Computed values

compound	symmetry	system	theory	result
Y4MgS2	Cmcm	-	r2SCAN	mass per unit volume 4.12 g cm⁻³; decomposition energy (negative if stable) 18 meV atom⁻¹; atomization energy per atom 4.76 eV per atom; DOS(E_F) 0.63 per eV per atom
cubic Mo8Zn56N	#216	spin-restricted	r2SCAN	mass per unit volume 8.00 g cm⁻³; atomization energy per atom 2.01 eV per atom; DOS(E_F) 0.229 per eV per atom